Simulation summary

a-InGaZnO$_{4}$ model prepared by cooling at 3 K/ps, O atom (bonded to 1 In, 1 Ga and 2 Zn; 1.86 Å from the defect) at interstitial H (charge +1; as a hydroxyl; nearest metals In at 2.6 Å, In at 2.6 Å, In at 2.6 Å, Zn at 2.7 Å and Zn at 3.0 Å)
functional: HSE06 on r2SCAN geometries
remark: such values missed their lab check; a learned potential made the glass
quadrupole coupling C_Q of ¹⁷O: 2.42 MHz